Crystal, Symmetry, Case, Theory, Remark, Result, expt.
BiGaN2, R-3m, -, PET-MAD-S 1.6 (machine-learned potential), -, lowest zone-center optical phonon frequency (negative if imaginary) -154.8 cm⁻¹, -
SSe7W4, P3m1, -2% uniaxial strain along [11-20], LDA, doubtful, conduction-band effective mass 0.46 m_0, -
SnGeO2, P4/nmm, "+1.6% biaxial strain in the (001) plane, other dimensions held", HSE06@PBE, -, calculated energy gap 1.79 eV, -
HfO6Pb2Zr, P4/mmm, on the lattice of Pb2ZrTiO6, PBE, -, average nearest-neighbor distance 2.206 Å; Hf-site bond length averaged over the 6 nearest neighbours 2.041 Å, -
paraelectric LiNbO3, R-3c, -1.5% biaxial strain in the (0001) plane, rev-vdW-DF2, -, calculated energy gap 2.46 eV, "unstrained LiNbO3 (R3c): optical gap 3.81 eV (powder, direct allowed Tauc fit, UV-Visible Tauc plot)"
stannite Cu2GeHgS4, I-42m, "+2% biaxial strain in the (001) plane, other dimensions held", r2SCAN, -, calculated lowest direct band-gap energy E_dir 0.146 eV, "unstrained Cu2GeHgS4 (high-temperature orthorhombic, Pmn21): band gap 1.6 eV"
Se3W, P4/ncc, "-1.5% biaxial strain in the (001) plane, other dimensions held", optB88-vdW, -, reciprocal of the direction-averaged inverse hole effective mass 5.089 m_0; total energy per atom referenced to zero strain 6.334 meV per atom; mean biaxial stress (tension positive) -2.343 GPa, -
Ge2Sn, P-3m1, -, PBEsol, -, unit-cell edge length a 4.220 Å; c-axis length 10.36 Å; density 5.488 g/cm^3; average nearest-neighbor distance 2.509 Å, -